Ge4RuP4 in P1, no. 1 | PET-MAD-S 1.6 (machine-learned potential) | mean atomic volume 18.3 A^3/atom
CrNb6 in C2/m, no. 12 | DFT (r2SCAN) | mean atomic volume 17.1 A^3/atom